DFT results

RPBE gives Mn substituting for Co at the coincidence interface of Si-terminated CoSi2(111) with Ta-terminated WC-type TaN(0001) (one solute atom per 0.86 nm², matched at 7:12 surface cells, rotated by 10.9°, TaN strained by -2.2% and -2.2%) (remark: not checked against measurements; an idealized interface, with no sites tried inside the TaN) an impurity segregation energy at the most favourable site with respect to a substitutional lattice site in bulk CoSi2 (negative = exothermic) of -0.74 eV.